## Al4P3N [P-43m]
LDA results
E_mix (ref. AlP and AlN, both F-43m): 181.6 meV/atom